crystal, symmetry, system, method, calculated VBM–CBM gap [eV], measured
Pt₃Cs₂S₂Se₂, Fmm2, +2% biaxial strain parallel to (001), HSE06@PBE, 2.46, -
NiFe₃B₂, Fmm2, +2% biaxial strain parallel to (001), LDA, 0.00, -
NaSi₂N₃, Cmc2₁, "+2.25% shear, axes [100] and [001]", HSE06@PBE, 5.72, -
TiZr₂HfO₈, C222, "+3% shear, axes [010] and [100]", GGA-PBEsol, 3.00, -
In2PSb, R3m, at 8 GPa, optB86b-vdW, 0.00, -
pyrochlore Hf₂La₂O₇, -, -, HSE, 6.04, "Hf2La2O7 (Fd-3m): band gap 5.6 eV (film, photoconductivity)"
ZnHg₂Te₃, C2, -1% biaxial strain parallel to (100), r²SCAN, 0.81, -
Se, P3121, -2.4% biaxial strain in the (0001) plane, HSE06@PBE, 0.70, "unstrained Se (grey (trigonal), P3121): band gap 1.8 eV"
bcc Co, -, -, rev-vdW-DF2, 0.00, "Co (phase not stated): band gap 0 eV (a metal, no gap)"
AlGaIn₂Se₆, -, "2D sheet, in-plane strain: +6%, biaxial", HSE, 1.92, -
NbKO₃, P4mm, +2% [100] uniaxial strain, GW (G0W0 from PBE), 2.58, -
MoSeTe, P6₃mc, -1% biaxial strain parallel to (0001), PBE+D3(BJ), 0.59, -